Calculated properties

When Ge2SiSb3 (C2/m, No. 12) is calculated with r2SCAN+D4, the largest principal value of the lattice thermal conductivity tensor at room temperature from r²SCAN with van der Waals interactions is 17.4 W/m·K.
When Ge3AsP2 (C2/m, No. 12) is calculated with r2SCAN+D4, the largest principal value of the lattice thermal conductivity tensor at room temperature from r²SCAN with van der Waals interactions is 40.9 W/m·K.
When Al2Mg2Po5 (P-3m1, No. 164) is calculated with r2SCAN+rVV10, the largest principal value of the lattice thermal conductivity tensor at room temperature from r²SCAN with van der Waals interactions is 2.4 W/m·K.
We ran r²SCAN on ilmenite-type zinc metagermanate and found that its largest principal value of the lattice thermal conductivity tensor at room temperature from r²SCAN with van der Waals interactions is 10.72 W/m·K.